DFT results

Compound & Space group & Case & Functional & Remark & γ$_{surf}$ [J m⁻²] \\
\hline
monoclinic Ru$_3$Co$_3$Ni$_2$Al$_4$(1 0 0) surface & #10 & slab thickness = 6.1 Å & r2SCAN & doubtful & 2.2 \\
monoclinic Ga$_2$PSb(0 1 0) surface & #8 & slab thickness = 8.2 Å & r2SCAN & - & 0.6 \\
tetragonal Zr$_4$NbC$_4$(0 0 1) surface & #87 & slab thickness = 4.7 Å & r2SCAN+SOC & doubtful: it includes the strain energy of another functional's geometry & 1.8 \\
Mg8AuAl2 & Immm & (001) surface, 21.4 Å film & r2SCAN+rVV10 & doubtful: it includes the strain energy of another functional's geometry & 0.9 \\
tetragonal YTi$_2$Co$_2$(1 0 0) surface & #139 & slab thickness = 8.2 Å & PBEsol & - & 2.0 \\
Ti4N3 & I4/mmm & (100) surface, 8.4 Å film & HSE06 & doubtful: it includes the strain energy of another functional's geometry & 1.6 \\
tetragonal Hf$_5$NbIn$_2$(1 0 0) surface & #139 & slab thickness = 4.3 Å & PBEsol & - & 1.6 \\
trigonal RhPd$_2$In$_6$(0001) surface & #164 & slab thickness = 10.8 Å & PET-OMat-S (machine-learned potential) & - & 0.6 \\
tetragonal CaPdNiP$_2$(1 0 0) surface & #119 & slab thickness = 4.0 Å & LDA & doubtful: it includes the strain energy of another functional's geometry & 1.2 \\
monoclinic Sc$_4$CoSb(0 1 0) surface & #15 & slab thickness = 12.2 Å & HSE06 & doubtful: it includes the strain energy of another functional's geometry & 0.8 \\
tetragonal MgInAl(1 0 0) surface & #129 & slab thickness = 7.7 Å & r2SCAN+rVV10 & - & 0.8 \\
orthorhombic MnFe$_2$Co(1 1 0) surface & #25 & slab thickness = 5.7 Å & PET-OMat-S (machine-learned potential) & - & 2.7 \\